Simulation summary

CsPbSnI5 [Fmmm], +1% uniaxial strain along [010] by DFT (PBE) → maximum distance from Cs to its first-shell neighbors 4.237 Å, average transverse strain -0.204 %